DFT results

- AsSbSnZn (space group #9): r²SCAN (remark: without LO-TO splitting) top zone-centre optical mode 230 1/cm
- CrCu5 (space group Cmmm): MACE-MPA-0 (machine-learned potential) (remark: not the ground state) lowest q = 0 optical phonon frequency ν$_{opt}$ (minus sign if imaginary) 137.7 1/cm